DFT results

Within PBE0-D3(BJ)//ωB97X-D3(BJ), the gas-phase ion-pair formation e⁻ + SnMe3(tBu) → SnMe3⁻ + tBu⁺ + e⁻ (remark: not checked against measurements) is found to have a minimum energy thermochemically required for the reaction at 0 K of 7.69 eV. the gas-phase ion-pair formation e⁻ + Br2 → Br⁺ + Br⁻ + e⁻ (parent molecule: bromine) was studied in CCSD(T)//ωB97X-D3(BJ) (remark: not checked against measurements), where its minimum energy thermochemically required for the reaction at 0 K equals 10.25 eV. Within PBE0-D3(BJ)//ωB97X-D3(BJ), the electron-induced dipolar dissociation of gaseous CHF2CF2 into H⁻ and C2F4⁺ (parent molecule: 1,1,2,2-tetrafluoroethyl radical) (remark: not checked against measurements) is found to have a minimum energy thermochemically required for the reaction at 0 K of 11.23 eV. Within ωB97M-V//ωB97X-D3(BJ), the reaction MoF5(OH)(g) + e⁻ → MoF5⁻(g) + OH(g) (remark: not checked against measurements) is found to have a minimum energy thermochemically required for the reaction at 0 K of -0.70 eV. Within ωB97M-V//ωB97X-D3(BJ), the gas-phase dissociative ionization e⁻ + InMe3(NH3) → InMe2(NH3) + CH3⁺ + 2 e⁻ (remark: not checked against measurements) is found to have a minimum energy thermochemically required for the reaction at 0 K of 12.60 eV. OH⁻ formation from gaseous WO2(OH)2 by electron-induced ion-pair dissociation, leaving WO2(OH)⁺ was studied in r2SCAN-D4//ωB97X-D3(BJ) (remark: not checked against measurements), where its minimum energy thermochemically required for the reaction at 0 K equals 12.58 eV. Within PBE0-D3(BJ)//ωB97X-D3(BJ), O atom elimination upon electron attachment to isolated PO(OH)2 yielding P(OH)2⁻ as fragments held weakly together (remark: not checked against measurements; a ground state's spin is unsure) is found to have a minimum energy thermochemically required for the reaction at 0 K of 4.74 eV. the reaction CFI3(g) + e⁻ → CFI2⁺(g) + I(g) + 2e⁻ was studied in r2SCAN-D4//ωB97X-D3(BJ), where its minimum energy thermochemically required for the reaction at 0 K equals 9.31 eV. the reaction GeCl2Br(g) + e⁻ → GeCl2⁺(g) + Br(g) + 2e⁻ was studied in r2SCAN-D4//ωB97X-D3(BJ) (remark: not checked against measurements), where its minimum energy thermochemically required for the reaction at 0 K equals 11.61 eV. the loss of H⁻ from C4H2 on gas-phase electron attachment to leave neutral CHCCC (parent molecule: butadiyne) was studied in CCSD(T)//ωB97X-D3(BJ) (remark: not checked against measurements), where its minimum energy thermochemically required for the reaction at 0 K equals 4.98 eV. Within ωB97M-V//ωB97X-D3(BJ), the electron-induced dipolar dissociation of gaseous COF2 into O⁻ and CF2⁺ (remark: not checked against measurements) is found to have a minimum energy thermochemically required for the reaction at 0 K of 16.66 eV. the gas-phase dissociative electron attachment e⁻ + styrene → Ph⁻ + C2H3 was studied in r2SCAN-D4//ωB97X-D3(BJ) (remark: not checked against measurements), where its minimum energy thermochemically required for the reaction at 0 K equals 3.74 eV. Within B2GP-PLYP-D3(BJ)//ωB97X-D3(BJ), the gas-phase ion-pair formation e⁻ + Ru(CO)3(N2) → Ru(CO)3⁻ + N2⁺ + e⁻ (remark: not checked against measurements) is found to have a minimum energy thermochemically required for the reaction at 0 K of 14.55 eV. the ionizing collision of an electron with a free SiHFClBr molecule producing SiFClBr + H⁺ + 2e was studied in PBE0-D3(BJ)//ωB97X-D3(BJ) (remark: not checked against measurements), where its minimum energy thermochemically required for the reaction at 0 K equals 17.37 eV. Within CCSD(T)//ωB97X-D3(BJ), Li(allyl)(g) + e⁻ → Li(g) + allyl⁻(g) (remark: not checked against measurements) is found to have a minimum energy thermochemically required for the reaction at 0 K of 1.68 eV. Within r2SCAN-D4//ωB97X-D3(BJ), the reaction ZrOCl(g) + e⁻ → ZrO⁺(g) + Cl(g) + 2e⁻ (remark: not checked against measurements) is found to have a minimum energy thermochemically required for the reaction at 0 K of 11.73 eV.